Computed values

When boron incorporated on the selenium sublattice in orthorhombic GeAsSe (space group Pnna, #52) is calculated with r²SCAN+rVV10, the boron Bader net charge at a total defect charge of +1 is -0.05 e.

We ran r²SCAN+rVV10 on boron incorporated on the selenium sublattice in paraguanajuatite (bismuth selenide) (on the 3a site with 6 Bi neighbours at a mean 3.07 Å) (remark: this charge state isn't settled) and found that its boron Bader net charge at a total defect charge of +5 is 0.84 e, its boron Bader net charge at a total defect charge of +3 is 0.82 e and its boron Bader net charge at a total defect charge of -3 is -1.00 e.

We ran r²SCAN+rVV10 on a neutral B atom on Al's site in H-covered AlN(0001) surface (H on three top atoms in four, 1.00 nm² cell) and found that its Bader charge of the B atom (in the top atomic layer (a covered site)) is 2.08 e, its Bader charge of the B atom (in the top atomic layer (a threefold site)) is 2.26 e, its Bader charge of B in the second subsurface layer is 2.19 e and its net atomic charge of B from Bader analysis, fifth atomic layer is 2.18 e.

We ran r2SCAN meta-GGA on boron incorporated on the selenium sublattice in cubic ordered Mg0.25Zn0.75Se (space group P-43m, #215) (an ordered alloy) (remark: this charge state isn't settled) and found that its boron Bader net charge at a total defect charge of +5 is 0.88 e, its boron Bader net charge at a total defect charge of +3 is 0.43 e, its boron Bader net charge at a total defect charge of -1 is -0.76 e and its boron Bader net charge at a total defect charge of -2 is -0.99 e.